Computed values

gaseous Si(vinyl)F, name: fluoro(vinyl)silicon / G0W0@ωB97X-D3(BJ)//ωB97X-D3(BJ) (remark: not checked against measurements) / E<sub>B</sub> of occupied level 10 (numbered from the HOMO, degenerate levels grouped): 24.8 eV / E<sub>B</sub> of occupied level 11 (numbered from the HOMO, degenerate levels grouped): 36.7 eV